| Crystal | Symmetry | Case | Theory | Remark | Result |
|---|---|---|---|---|---|
| Cu2ZnGaTe4 | C2 | - | hybrid DFT (HSE06) | - | density of states within about 0.4 eV of the Fermi level 0.376 states/eV per atom |
| Os2PO5 | I41/amd | -3% uniaxial strain along [001] | TASK | - | density of states within about 0.4 eV of the Fermi level 0.108 states/eV per atom |
| Mo<sub>4</sub>V<sub>3</sub> | R-3 | - | OFR2 | - | density of states within about 0.4 eV of the Fermi level 0.749 states/eV per atom |
| Fe<sub>3</sub>N<sub>2</sub> | I4/mmm | spins alternating (100) planes | vdW-DF | - | density of states within about 0.4 eV of the Fermi level 1.116 states/eV per atom; largest spin moment on one atom 2.617 μB |
| ZrNi2Si3 | I4/mmm | - | DFT (r2SCAN) | - | density of states within about 0.4 eV of the Fermi level 0.359 states/eV per atom |
| VTi<sub>3</sub>C<sub>2</sub>P<sub>2</sub> | P-3m1 | +2.4% uniaxial strain along [0001] | r2SCAN+D3(BJ) | - | density of states within about 0.4 eV of the Fermi level 0.432 states/eV per atom; energy relative to the unstrained cell 6.669 meV/atom; uniaxial stress, positive in tension 7.212 GPa |
| Sn<sub>3</sub>Ag<sub>2</sub>Au | P6<sub>3</sub>/mmc | - | DFT (r2SCAN) | - | density of states within about 0.4 eV of the Fermi level 0.341 states/eV per atom |
| PdNiY<sub>2</sub>As<sub>2</sub> | Pmc2<sub>1</sub> | +1.6% uniaxial strain along [010] | hybrid DFT (HSE06) | - | density of states within about 0.4 eV of the Fermi level 0.240 states/eV per atom |
| Al<sub>8</sub>PtCoMo<sub>2</sub> | R3 | -4.5% biaxial strain in the (10-10) plane, other dimensions held | DFT (PBEsol) | - | density of states within about 0.4 eV of the Fermi level 0.350 states/eV per atom; energy relative to the unstrained cell 75.90 meV/atom; mean in-plane stress, positive in tension -20.40 GPa |
| MnNi2As | P4/mmm | -2.4% biaxial strain in the (001) plane | DFT (r2SCAN) | - | density of states within about 0.4 eV of the Fermi level 0.539 states/eV per atom; spin polarisation near the Fermi level -8.73 %; largest spin moment on one atom 3.573 μB; energy relative to the unstrained cell 8.138 meV/atom; mean in-plane stress, positive in tension -4.958 GPa |
| Pt<sub>2</sub>La<sub>3</sub>CaSi<sub>2</sub> | Pm | - | DFT (PBEsol) | - | density of states within about 0.4 eV of the Fermi level 0.749 states/eV per atom |
| FeTa<sub>6</sub>C<sub>3</sub>S<sub>6</sub> | C2/m | - | MS0 | doubtful: a missing or small moment may come from starting with too little spin, or none | density of states within about 0.4 eV of the Fermi level 0.242 states/eV per atom |
| PdMoS<sub>4</sub> | P2<sub>1</sub>/c | - | DFT (r2SCAN) | - | density of states within about 0.4 eV of the Fermi level 0.548 states/eV per atom; shear modulus (Hill average) 61.77 GPa; Young's modulus (Hill average) 158.0 GPa; Poisson's ratio (Hill average) 0.279; longitudinal speed of sound in a polycrystal 6.073 km/s; transverse speed of sound in a polycrystal 3.362 km/s |
| In<sub>2</sub>Cu<sub>9</sub>Ge | P4/mmm | - | DFT (LDA) | - | density of states within about 0.4 eV of the Fermi level 0.310 states/eV per atom |
| indium antimonide | Cmcm | -1% biaxial strain in the (100) plane | DFT (r2SCAN) | - | density of states within about 0.4 eV of the Fermi level 0.374 states/eV per atom; energy relative to the unstrained cell 1.562 meV/atom; mean in-plane stress, positive in tension -0.990 GPa |
| C24H12Cl4N4O2S8 | P-1 | at 1.5 GPa | r2SCAN+D3(BJ) | - | density of states within about 0.4 eV of the Fermi level 0.072 states/eV per atom |
| platinum(II,IV) oxide | Pm-3n | -0.5% uniaxial strain along [001] | SG4 | doubtful | density of states within about 0.4 eV of the Fermi level 0.658 states/eV per atom |
| Ni<sub>9</sub>Co<sub>2</sub>Fe | P4/mmm | at 2 GPa | DFT (LDA) | - | density of states within about 0.4 eV of the Fermi level 1.247 states/eV per atom; spin polarisation near the Fermi level -63.61 %; largest spin moment on one atom 2.672 μB; magnetocrystalline anisotropy (positive for an easy axis) -0.020 meV/atom; magnetocrystalline anisotropy per volume (positive for an easy axis) -0.315 MJ/m³; orbital moment of the most magnetic element 0.058 μB |
| Ti<sub>2</sub>WZr<sub>2</sub>C<sub>5</sub> | R-3m | at 4 GPa | HSE12s | - | density of states within about 0.4 eV of the Fermi level 0.168 states/eV per atom |
| nickel digermanide | Cmce | +2% biaxial strain in the (010) plane, other dimensions held | DFT (PBEsol) | - | density of states within about 0.4 eV of the Fermi level 0.385 states/eV per atom; mean in-plane stress, positive in tension 5.473 GPa |
| VAg<sub>3</sub>Sc<sub>3</sub>Te<sub>8</sub> | R-3m | - | DFT (LDA) | - | density of states within about 0.4 eV of the Fermi level 0.415 states/eV per atom; spin polarisation near the Fermi level 48.34 %; largest spin moment on one atom 1.597 μB |
| Ni<sub>2</sub>UGe<sub>2</sub> | I4/mmm | - | mBEEF | - | density of states within about 0.4 eV of the Fermi level 0.809 states/eV per atom; largest spin moment on one atom 2.300 μB |
| Au<sub>3</sub>CuMn<sub>2</sub> | Cmmm | +3.6% shear strain between [001] and [100] | DFT (r2SCAN) | - | density of states within about 0.4 eV of the Fermi level 0.409 states/eV per atom; largest spin moment on one atom 4.127 μB |
| Ta2TiSi3C6 | P3m1 | +1% biaxial strain in the (11-20) plane | DFT (PBEsol) | doubtful: the average over energy may be far from the value at the Fermi level itself, and can even change the other way | density of states within about 0.4 eV of the Fermi level 0.314 states/eV per atom |
| TaNb3C4 | P21/m | at 3 GPa | DFT (PBEsol) | - | density of states within about 0.4 eV of the Fermi level 0.348 states/eV per atom |
| Ti<sub>2</sub>SrO<sub>4</sub> | Cmcm | on the lattice of CaTi2O4 | DFT (PBEsol) | - | density of states within about 0.4 eV of the Fermi level 0.378 states/eV per atom |
| MoTa<sub>3</sub>Se<sub>8</sub> | Imm2 | +0.5% uniaxial strain along [100] | rev-vdW-DF2 | - | density of states within about 0.4 eV of the Fermi level 0.614 states/eV per atom; energy relative to the unstrained cell 0.189 meV/atom; uniaxial stress, positive in tension 0.691 GPa |
| NiSb<sub>4</sub>Te<sub>7</sub> | P-3m1 | at 8 GPa | WC | doubtful: the average over energy may be far from the value at the Fermi level itself, and can even change the other way | density of states within about 0.4 eV of the Fermi level 0.447 states/eV per atom |
| CrPt12Zn3 | P4/mmm | -0.5% biaxial strain in the (001) plane | hybrid DFT (HSE06) | - | density of states within about 0.4 eV of the Fermi level 0.594 states/eV per atom; spin polarisation near the Fermi level 4.65 %; largest spin moment on one atom 3.102 μB; energy relative to the unstrained cell 0.517 meV/atom; mean in-plane stress, positive in tension -1.369 GPa |
| GaZn<sub>4</sub>Pt<sub>2</sub>Si | P-62m | - | DFT (r2SCAN) | - | density of states within about 0.4 eV of the Fermi level 0.141 states/eV per atom; energy relative to the P-6m2 order -17.25 meV/atom |
| Pt6CuSb | I4/mmm | - | BLYP | - | density of states within about 0.4 eV of the Fermi level 0.722 states/eV per atom |
| Hf2TiPd4Bi4 | Pm | - | OFR2 | - | density of states within about 0.4 eV of the Fermi level 0.520 states/eV per atom |